{"formula": "bare TiN(100) versus amorphous SiO2 with 4.1 OH per nm²", "case": "initial uptake of RuO4 after the inhibitor thiophene (100 Pa; a layer with a one-molecule gap in each cell wherever it stays), precursor pressure of 10 Pa", "xc": "transition-state theory on rev-vdW-DF2//r2SCAN+rVV10 (no better than guessing on published processes)", "remark": "this method missed its lab check on sticking probabilities; first steps on ideal surfaces, not a film's selectivity; one patch of a glass that a learned potential made; the limits are for a further step that takes 1 s or no time; the slab has a lower form; this approach missed its lab check on selectivity", "lower bound of log10 of the TiN(100)-to-SiO2 uptake-rate ratio at 150 °C": 12.2, "lower bound of log10 of the TiN(100)-to-SiO2 uptake-rate ratio at 250 °C": 10.7, "lower bound of log10 of the TiN(100)-to-SiO2 uptake-rate ratio at 350 °C": 9.6, "log10(r_TiN(100)/r_SiO2) upper bound (150 °C)": 24.7, "log10(r_TiN(100)/r_SiO2) upper bound (250 °C)": 23.1, "log10(r_TiN(100)/r_SiO2) upper bound (350 °C)": 21.9}